DFT results

MgPu2O8 (C2/m)
functional: hybrid DFT (HSE06)
calculated least direct gap: 3.16 eV

Y$_2$Co$_2$O$_7$ (R-3)
functional: hybrid DFT (HSE06)
calculated least direct gap: 1.97 eV